formula; symmetry; system; method; E_vac − E_F [eV]
Ti2CO; R-3m, #166; (0001) facet; r2SCAN; 4.64